Task: estimate the r2SCAN result for interstitial O in the Σ9 (221)[1-10] symmetric tilt GB of CsCl-structure NiAl (1 solute atom per 0.74 nm²) (remark: not checked against measurements).
Answer: lowest segregation energy relative to an interstitial site in bulk NiAl (negative = favored) -2.00 eV